[PET-OMAD-S (machine-learned potential)] Ta2VN3 [P-6, no. 174], +0.8% [1-100] uniaxial strain: energy relative to the unstrained cell = 0.911 meV/atom, uniaxial stress, positive in tension = 3.215 GPa